- ordered CuIn0.5Al0.5Se1.5S0.5 (01-1) surface [P1, #1], top layer Cu, then S, from the bulk band edges: r²SCAN electron affinity 4.55 eV
- Ge2TeS [P21/m], (001) surface, ending in Te over Ge, from the bulk band edges: r²SCAN electron affinity 4.06 eV
- orthorhombic perovskite ZrCaO3 (001) surface, top layer 2 O, then O, from the bulk band edges: r²SCAN electron affinity 1.76 eV
- SrZnNi(PO4)2 [P-1], (01-1) surface, ending in 2 O over O, from the bulk band edges: r2SCAN+U electron affinity 3.36 eV